Simulation summary

## B₂Rb₂S₅Se (P2₁)
PW91 results
remark: doubtful: it includes the strain energy of another functional's geometry
mixing enthalpy with respect to P21/c RbBSe₃ and P21/c RbBS₃: -6.337 meV/atom

## β-NaFeO2-type GaLiS₂, neutral S-site vacancy (site 1 of 2), 32-atom cell, from the pure elements
LDA results
remark: doubtful: it includes the strain energy of another functional's geometry
ΔE_f: 3.09 eV